DFT results

| compound | case | theory | remark | infrared intensity (per cell, field normal to the surface) [km/mol] |
|---|---|---|---|---|
| H-covered Si(001)-2×1 | band of the twist of GeH2 bonded to two Si (mixed with the wag of GeH2 bonded to two Si; one mode per cell) at the reacting site before the step H* + H* → H2(g) (with both atoms from the first of two neighbouring top atoms that aren't dimerised (SiH-H and GeH-H); each site atom also has an outer H), 2.4 nm² cell | DFT-PBEsol | not checked against measurements | 0.0 |
| alpha-cristobalite SiO2 (101) surface carrying 4.9 × 10¹⁴ single silanols/cm² | band of the umbrella of CH3 bonded to O (3 modes per cell) at the reacting site after the step O-H* + Hf(OMe)4 → O-Hf(OMe)3* + MeOH, 1.6 nm² surface cell | DFT-PBEsol | not checked against measurements; the product may have lower forms | 0.5 |